YFe4Sn6 (space group I-42m), (001) surface, 4.7 Å film by DFT (PBEsol) → net moment 0.90 μB per atom
rhombohedral CuK₄P₂ (space group R-3m, no. 166) by r2SCAN meta-GGA → net moment 0.14 μB per atom
cubic Mn₄C (space group Pm-3m, no. 221) by BEEF-vdW → net moment 1.95 μB per atom
monoclinic RhMnCl₆ (space group C2, no. 5), atomically thin sheet, 2 layers by r²SCAN+rVV10 → net moment 0.50 μB per atom
cubic RhFe₂Ti (space group F-43m, no. 216) by r2SCAN meta-GGA (remark: doubtful) → net moment 1.21 μB per atom
rhombohedral AlNiCo₂ (11-20) surface (space group R3m, no. 160), 5.1 Å film by r2SCAN meta-GGA → net moment 0.98 μB per atom
orthorhombic Ni₃CoFe₂ (100) surface (space group Cmmm, no. 65), 5.2 Å film by r2SCAN meta-GGA → net moment 1.70 μB per atom
LuCoH3 (space group Cmcm), (100) surface, 3.5 Å film by DFT (PBEsol) → net moment 0.20 μB per atom
tetragonal Ag₄CoSc₅ (110) surface (space group P4/mmm, no. 123), 6.9 Å film by r2SCAN meta-GGA (remark: doubtful) → net moment 0.08 μB per atom
Nb2Co3Zn2 (space group R-3m), (0001) surface, 12.6 Å film by r²SCAN+rVV10 → net moment 0.15 μB per atom
Ni₇Pd₅, film, in (100) orientation,, about 12 Å thick ({10-12} on the underlying hexagonal axes), with Fe for the outermost Pd by DFT (PBEsol) → net moment 0.77 μB per atom
Pu2O2S (space group P-3m1) by PBEsol+U → net moment 2.00 μB per atom
YCo2In (space group Pmma) by HSE06 hybrid DFT → net moment 0.92 μB per atom
tetragonal Pt₂MnZr (100) surface (space group I-4m2, no. 119), 3.9 Å film by r2SCAN meta-GGA → net moment 1.22 μB per atom
Rb2VCl3F (space group Immm) by HSE06 hybrid DFT (remark: not the ground state) → net moment 0.43 μB per atom
orthorhombic Mn₂LaSiN (100) surface (space group Cmcm, no. 63), 7.6 Å film by r2SCAN meta-GGA (remark: not the ground state) → net moment 0.89 μB per atom
Sn₂V, film, in (0001) orientation,, about 7 Å thick by HSE06 hybrid DFT → net moment 0.95 μB per atom
tetragonal Mn₂NbHf (110) surface (space group P4/mmm, no. 123), 4.3 Å film by PBEsol+SOC → net moment 0.66 μB per atom
FePtCu2 (space group I-4m2), (100) surface, 5.5 Å film by r²SCAN+rVV10 → net moment 0.91 μB per atom
orthorhombic Mn₆GdCe₂Si₆ (space group Fmmm, no. 69) by optPBE-vdW → net moment 1.18 μB per atom
monoclinic Sn₂MoHfSe₈ (space group C2/m, no. 12) by DFT-LDA (remark: not the ground state) → net moment 0.02 μB per atom
Ni₄Co₂Zr, film, in (101) orientation,, about 11 Å thick (on the ordered crystal's own axes), with Pt for the outermost Ni by DFT (PBEsol) → net moment 0.53 μB per atom
lutetium orthovanadate (LuVO₄), film, in (001) orientation,, about 8 Å thick (on the ordered crystal's own axes), with Se for the outermost O by r2SCAN meta-GGA → net moment 0.16 μB per atom
tetragonal ZnCoMn₂ (110) surface (space group P4mm, no. 99), 6.0 Å film by HSE06 hybrid DFT → net moment 2.33 μB per atom